First-principles data

HSE06 run on Ge2As2Te5 in P-3m1 finished: calculated smallest direct band-gap energy Eg,dir = 0.59 eV, calculated band gap with SOC = 0.34 eV